Computed values

crystal, space group, method, atomic volume [Å³/atom]
ZrRu2Ge2, I4/mmm, PBEsol, 16.4